First-principles data

r2SCAN gives SrPdSi (P2_13) a magnetization M of 0.00 μB per atom.
r2SCAN gives LiMnOs3 (P-1) a magnetization M of 0.00 μB per atom.
r2SCAN predicts that Sc4ZrN2 (R3m) (remark: the magnetic order is undecided) has a magnetization M of 0.04 μB per atom.
r2SCAN gives TcTe2O6 (P4bm) a magnetization M of 0.00 μB per atom.
r2SCAN gives Nb3Pd4C3 (Pbcm) a magnetization M of 0.00 μB per atom.
r2SCAN+rVV10 gives Bi2ZrSnS6 (Cmc21) a magnetization M of 0.00 μB per atom.
r2SCAN predicts that Y2Si3O3N4 (P-42_1m) has a magnetization M of 0.00 μB per atom.
r2SCAN+rVV10 gives Cu2MoTe5 (P-6m2) a magnetization M of 0.00 μB per atom.